First-principles data

| Crystal | Symmetry | System | Functional | Remark | Result |
|---|---|---|---|---|---|
| gaseous Zn(SiMe3)2 | - | - | PBE0-D3(BJ) | - | μ 0.00 D; HOMO level -5.70 eV; calculated E_gap (HOMO-LUMO) 4.65 eV; E_ZPE 583.2 kJ mol⁻¹; standard molar entropy at 298 K 553 J/(mol K); harmonic frequency of the mode with the highest IR intensity 852 1/cm |
| NiAl | Pm-3m | Br trapped at a vacancy of Al, Br next to 8 Ni and 6 Al, including the vacancy's formation, Br taken from HBr with release of H2, removed Al referred to the pure element | RPBE on rescaled r2SCAN geometries | not checked against measurements | solution energy E_sol excluding zero-point energy 4.75 eV; solution energy including r2SCAN zero-point energy 4.74 eV |
| fragmentation of gaseous Co(SiH₃)(CO)₃ into Co(CO)₃ and SiH₃⁻ upon electron capture | - | - | PBE0-D3(BJ)//ωB97X-D3(BJ) | not checked against measurements; the double hybrid and the other functionals disagree | Eth (thermochemical, 0 K) 0.64 eV |
| a-Ta₂O₅ (4.7 OH/nm²) | - | reaction O-H* + MoF6 → O-MoF5* + HF, 1.27 nm² cell | rev-vdW-DF2//r2SCAN+rVV10 | r2SCAN+rVV10 missed its lab check on barriers; a lower path may exist; a proton moves first, over the path's highest saddle; one patch of a glass that a learned potential made; the slab has a lower form | transition-state energy of a proton's move on adsorption (relative to the separated reactants) -0.60 eV |
| β-Si3N4(0001) with 6.0 NH2 and 6.0 NH per nm² | - | etch step (*N)2SiF2 + HF(g) + iPrOH(g) → (*N)SiF3 + *NH + CH3(CH(CH3)(OH))(g) (HF breaking the Si-N back bond, with iPrOH as the proton's relay; once the site has reacted with 1 HF; the site also has a dative bond to *NH2), 1.50 nm² cell | HSE06-D3(BJ)//r2SCAN+rVV10 | - | calculated energy gap Eg of the thin slab with its surface states prior to the reaction 4.40 eV; highest occupied level of the slab relative to the vacuum level before reaction -5.19 eV; lowest unoccupied level of the slab relative to the vacuum level before reaction -0.79 eV; calculated HOMO–LUMO gap of the thin slab after the step (including surface states, any gaseous product removed) 4.40 eV; highest occupied energy level of the slab relative to vacuum after the reaction step and removal of any gaseous product -5.15 eV; vacuum-referenced energy of the slab's lowest unoccupied state after reaction and desorption of any volatile product -0.75 eV |
| clean amorphous Al₂O₃ | - | C atom (in CH3; bonded to 3 H, and to Al of the surface) of reacted AlMe3 (split into C2H6Al (on Al and O) and CH3 (on Al)), coverage 0.90 per nm² | PBEsol ΔSCF on r2SCAN+rVV10 geometries | its lab check passed, but had no case like this; one small patch, and a learned potential made the glass; other products may be lower | binding energy Eb of the carbon 1s level with respect to the vacuum level of the surface without adsorbates (calibrated to one measured line) 288.87 eV |
| silicon (100) surface, 2×1 dimer reconstruction, with one hydrogen atom on each dimer atom | - | reaction Ge2H6 → GeH2(GeH3)* + H* (opening one of the surface's Si-Si bonds), 1.18 nm² cell, gas at 10 Pa | transition-state theory on ωB97M-V//r2SCAN+rVV10 | r2SCAN+rVV10 missed its lab check on sticking probabilities | kB T² d ln k/dT for the reaction from the adsorbed state at 250 °C 2.58 eV; base-10 logarithm of the unimolecular rate constant from the adsorbed state in s⁻¹ at 250 °C -12.1; lg(k_rev/s⁻¹), T = 250 °C -13.1; log10 of the reactive sticking probability at 250 °C -24.2 |
| the aqueous equilibrium [Cu(H2O)4]⁺ + C4H5NO4²⁻ ⇌ [Cu(C4H5NO4)(H2O)]⁻ + 3 H2O | - | ligand, in any protonation state: L-aspartate | PBE0-D3(BJ)/SMD//B3LYP-D4 with 12 explicit outer waters | the same calculation in ωB97M-V/SMD missed its lab check; the method's mean absolute error on like measurements is 2.2 log units | lg K for complex formation at 25 °C 10.9 |
| gaseous AlCl(NH2) | - | name: amidochloroaluminium | r2SCAN-D4//ωB97X-D3(BJ) | not checked against measurements | first vertical ionization energy 8.43 eV; ionization energy (adiabatic) 7.43 eV; EA_v 1.07 eV; electron affinity (adiabatic) 1.49 eV; vertical detachment energy of the anion 1.93 eV |
| Ir | Fm-3m | W migration by the vacancy mechanism, on Ir's site, paired with a vacancy of Ir | optB86b-vdW on r2SCAN geometries | not checked against measurements | migration energy for three-dimensional diffusion 3.00 eV; highest saddle-point energy for solute jumps, relative to the most stable solute–vacancy pair 3.00 eV; vacancy–solute binding energy, positive for attraction -0.09 eV |
| gaseous W(C6H6)(CO)2⁺ | - | doublet, cation of: (benzene)dicarbonyltungsten | ωB97X-D3(BJ) | - | Hirshfeld charge of the tungsten atom 0.34 e; Hirshfeld charge on the benzene ligand 0.47 e; Hirshfeld group charge per coordinated carbonyl 0.09 e; Hirshfeld spin population on the W atom 0.77; Hirshfeld spin population on the benzene ligand 0.19; spin population per CO ligand (Hirshfeld) 0.02 |
| adsorbed TiBr on the silicon-terminated (210) surface of TiSi (indexed with b < c < a) | - | - | optB88-vdW//rev-vdW-DF2 | the same calculation in rev-vdW-DF2 missed its lab check | formation energy, ΔE_form, using solid Ti, HBr gas and H₂ gas as references -1.55 eV |
| bare Cu2O(111) | - | ordered monolayer of the phosphonic acid C18H39O3P (R-PO(OH)2 → RPO3H* + H*, R = octadecyl, H* on a surface anion), 4.84 molecules per nm², 3 per cell | optB88-vdW on rev-vdW-DF2 geometries | this kind of calculation missed its lab check; such changes were mostly too negative; a non-stoichiometric surface may be more stable; not every molecule is bonded to the surface; protons moved, so the layer isn't quite the equation's product; includes a rearrangement of the surface | work function shift relative to the uncoated surface, from the vacuum potential step in the absence of band bending -1.16 eV |
| Ruddlesden-Popper Sr₃Ti₂O₇ with 2 Sr replaced by Pb per 2 formula units | - | lowest arrangement found, stress-free, space group P-1, the ideal Ruddlesden-Popper cell's axes a ≤ b | DFT-LDA | not checked against measurements | lattice constant a 3.848 Å; cell length b 3.872 Å; lattice constant c 20.245 Å; formula unit volume Vfu 150.73 Å³; average cation–anion–cation bond angle between linked octahedra 172.1 °; largest absolute difference between a cell angle and 90° 1.9 ° |
| Ru substituting for one Rh atom 4.5 Å beneath the stepped Rh(211) surface | - | - | RPBE on rescaled rev-vdW-DF2 geometries | the same calculation in rev-vdW-DF2 missed its lab check on pure metals | energy to replace one rhodium atom with ruthenium using the elemental solids as reservoirs 0.05 eV |
| bare NiSi(010), in the setting Pnma, whose b is the shortest axis | - | surface Si atom (bonded to 4 Ni and Si, and to Pt of the adsorbate; 0.3 Å above the adsorbate-free surface's top heavy atom) beside reacted Pt(MeCp)Me3 (split into C8H13Pt (on Si) and CH3 (on Si)), coverage 0.89 per nm² | RPBE ΔSCF on r2SCAN+rVV10 geometries | its lab check passed, but had no case like this; the thin slab distorts; the surface is metastable, as it has a lower form; other products may be lower | Si 2p3/2 binding energy (referenced to the Fermi level, calibrated to one measured line) 99.49 eV; Si 2p3/2 core-level shift with respect to the substrate line -0.19 eV |
| single W adatom on Sn-substituted Ta(110) (Sn in 1/4 of the top layer) | - | - | r2SCAN+rVV10 | this method missed its lab check on metal adatoms; the added element's arrangement is assumed | energy change on adsorbing an isolated atom on the surface (negative if bound) -5.650 eV |
| surface reaction CH₂C(ads) → CHC(ads) + H(ads) on the Mo/N-terminated (001) plane of β-Mo₂N | - | - | rev-vdW-DF2 | the program warned about an electronic state | stretched C-H bond length in the TS geometry (bond breaking) 1.72 Å; magnitude of the TS imaginary frequency with the slab atoms held fixed 711 1/cm; net QTAIM charge on the adsorbate in the transition state -1.26 e; ΔE_ZPE‡ for the forward reaction -0.14 eV |
| 4H-Ag | - | - | TASK | not checked against measurements | spin-summed Fermi surface area 35.8 Å⁻²; ⟨vF⟩ 15.9 ×10⁵ m/s; N(EF) 0.249 states/(eV atom) |
| pseudomorphic Os overlayer on Rh(100) | - | - | rev-vdW-DF2 | the same calculation in r2SCAN+rVV10 missed its lab check on wetting | energy per atom to add ML 1, referenced to strain-free bulk metal (negative if wetting) 0.75 eV; differential formation energy per atom of monolayer 2 (reference: unstrained bulk metal) 0.03 eV; differential formation energy per atom of monolayer 3 (reference: unstrained bulk metal) 0.19 eV; γ(1 ML/substrate) − γ(bare substrate), with μ_metal = E_bulk 1.65 J m⁻²; average energy per atom to desorb the whole first monolayer as free atoms 7.96 eV; subsurface burial energy of the first monolayer, per atom (negative if burial is favored) -0.78 eV |
| cubic BN | - | vacant N site complexed with a C atom occupying a N lattice site (VN–CN), charge 0, atom: N with 4 B at 1.55 to 1.58 Å, 2.6 Å from the defect | r2SCAN ΔSCF | such values missed their lab check | N 1s XPS chemical shift relative to the defect-free host -0.31 eV; N 1s initial-state CLS vs. defect-free bulk -0.30 eV; ΔEB(N 1s) due to final-state effects (vs. the pristine host) -0.01 eV |
| a-InGaZnO₄ obtained at a quenching rate of 270 K ps⁻¹ | - | O atom (bonded to 1 In and 2 Ga; to 1 In, 2 Ga and 1 Zn without the defect; 2.73 Å from the defect) at an O vacancy holding one H (charge -1; as H on metal; the missing O was bonded to 2 In and 2 Zn; nearest metals Zn at 1.8 Å, In at 2.1 Å, Zn at 2.1 Å, In at 2.4 Å and Ga at 3.3 Å) | LAK on r2SCAN geometries | such values missed their lab check; a learned potential made the glass; it may ionize in a larger cell; metals trap two of the electrons, and in HSE06 such forms are almost never as stable as charge +1 | nuclear quadrupole coupling constant C_Q of ¹⁷O 3.43 MHz |
| reaction 3 Mo(PF3)6(g) + SiH3CH3(g) → Mo3Si(s) + 18 PF3(g) + H2(g) + CH4(g) | - | - | r2SCAN+rVV10//rev-vdW-DF2 | this method missed its lab check, putting depositions too far uphill | ΔE_elec of reaction 11.30 eV; ΔrG at 200 °C, pi = 1 bar for every gas -2.29 eV; ΔrG at 300 °C, pi = 1 bar for every gas -4.86 eV; ΔrG at 400 °C, pi = 1 bar for every gas -7.37 eV |
| Ru | P6₃/mmc, no. 194 | free-standing 0.8 nm diameter [0001] nanowire, 16 atoms per repeat, 300 K, current along the wire | RPBE on rescaled r2SCAN geometries | not checked against measurements | ballistic conductance 4.68 G₀; Sharvin conductance per unit cross section GSh/A 0.699 ×10¹⁵ S/m²; ballistic conductance per area normalized to the bulk value 0.424; ratio of electrical conductivity to that of the bulk for a common constant relaxation time 0.125; percentage of ballistic conductance from the spin channel that dominates transport 50 % |
| the gas-phase ligand exchange CuCl + SiH2I2 → CuI + SiH2ClI | - | - | PW6B95-D3(BJ)//ωB97X-D3(BJ) | not checked against measurements | heat of reaction ΔH at 298 K -57.2 kJ mol⁻¹ |
| amorphous In-Ga-Zn oxide (In:Ga:Zn = 1:1:2) | - | O atom (bonded to 2 In and 2 Zn at 1.94 to 2.13 Å), defect-free, quenched sample 6 | LAK on r2SCAN geometries | such values missed their lab check; a learned potential made the glass | nuclear quadrupole coupling constant C_Q of ¹⁷O 1.98 MHz |
| Ni adatom on free-standing monolayer GaS | - | - | r2SCAN+rVV10 | such values missed their lab check | charge-state transition level (2+/+) referenced to the VBM -0.84 eV; charge-state transition level (2+/+) under the CBM 3.65 eV; charge-state transition energy E(+2/+1) on the absolute vacuum scale -7.34 eV; charge-state transition level (+/0) referenced to the VBM 0.29 eV; charge-state transition level (+/0) under the CBM 2.51 eV; charge-state transition energy E(+1/0) on the absolute vacuum scale -6.20 eV |
| OH adlayer on Al-terminated Al₃Ti(110) | - | 1.4 nm² cell | RPBE//rev-vdW-DF2 | not checked against measurements; the surface itself rearranges | adsorbate formation energy averaged over the layer, 10.7 nm⁻², with chemical potentials set by H₂O(g) and H₂(g) -1.00 eV; adsorbate formation energy averaged over the layer, 12.9 nm⁻², with chemical potentials set by H₂O(g) and H₂(g) -1.00 eV; adsorbate formation energy averaged over the layer, 15.0 nm⁻², with chemical potentials set by H₂O(g) and H₂(g) -0.91 eV |
| o-HfO₂ | Pca2₁, no. 29 | vacant O site complexed with a F atom occupying an O lattice site (VO–FO), in its lowest form at each charge | DD-r2SCAN | not checked against measurements | lowest principal value of the force dipole tensor at defect charge q = +1, Fermi level at the top of the valence band (positive when it dilates the crystal) -6.4 eV; intermediate principal value of the force dipole tensor (elastic dipole, positive for dilation of the crystal) in the +1 charge state, EF at the valence band top -3.2 eV; largest principal value of the elastic dipole tensor in charge state +1 with the Fermi level at the VBM (positive for lattice expansion) 2.2 eV |
| amorphous In-Ga-Zn oxide (In:Ga:Zn = 2:1:1) | - | O atom (bonded to 1 In, 1 Ga and 1 Zn; 2.83 Å from the defect) at an O vacancy (charge 0; the missing O was bonded to 4 In; nearest metals In at 1.9 Å, In at 2.2 Å, In at 2.6 Å, In at 2.7 Å and Zn at 3.2 Å) | DFT (r2SCAN) | not checked against measurements; a learned potential made the glass; with the core hole its sign may differ | ΔEB(O 1s, initial state) with respect to the pristine-film O average -0.12 eV; initial-state ΔBE(O 1s) vs. the same atom without the defect 0.32 eV |
| the reaction TiH(CH3)Cl2* → Ti(CH3)Cl2* + H* on Al-terminated γ-TiAl(110) | - | - | harmonic transition-state theory on optB88-vdW//rev-vdW-DF2 | the same calculation in rev-vdW-DF2 missed its lab check on barriers | log10 k_fwd (s⁻¹) at 200 °C 8.3; log10 k_fwd (s⁻¹) at 300 °C 9.3; log10 k_fwd (s⁻¹) at 400 °C 10.0; log10 kb (s⁻¹ per site, unit coverages) at 300 °C 9.0 |
| a shorted capacitor of tetragonal (P4mm) PbTiO3 (001) between Ir(001) electrodes | - | 17 cation planes thick, ending in TiO2, fcc Ir strained to fit the film, abrupt single-domain model | PBEsol with a finer k-mesh on r2SCAN+rVV10 geometries | the same calculation in r2SCAN+rVV10 missed its lab check; carriers spilled into the film in r2SCAN+rVV10, so barriers and fields reflect a pinned band edge, not the interface; includes any change in the interface's bonding | electron barrier with polarization pointing away from the electrode minus that with it pointing toward the electrode 0.77 eV |